DFT results

Crystal	Symmetry	Method	Electrons per atom (filled shells, K 3p)	Band centre from the valence band top (filled shells, K 3p) [eV]	Electrons per atom (filled shells, In 5s)	Band centre from the valence band top (filled shells, In 5s) [eV]	Electrons per atom (filled shells, In 5p)	Band centre from the valence band top (filled shells, In 5p) [eV]
K<sub>2</sub>InCl<sub>5</sub>·H<sub>2</sub>O	Pnma, No. 62	r²SCAN	6.0	-11.35	0.8	-5.82	0.8	-2.36